{"compound": "hydroxylated monoclinic ZrO2(001), with 7.5 bridging OH per nm²", "system": "Zr atom (in C9H17N2Zr; bonded to 2 N and 5 C, and to 3 O of the surface) of the adsorbed product of the step O-H* + ZrCp(NMe2)3 → O-Zr(C5H5)(NMe2)2* + HNMe2, coverage 0.93 per nm²", "method": "r2SCAN on r2SCAN+rVV10 geometries", "remark": "the product may have lower forms", "Bader charge of Zr (ground state) [e]": 2.42, "Bader charge of Zr (with the core hole, counting its charge) [e]": 2.32, "adsorbate's gain of Bader electrons with the core hole (which overstates the charge transfer)": 0.31}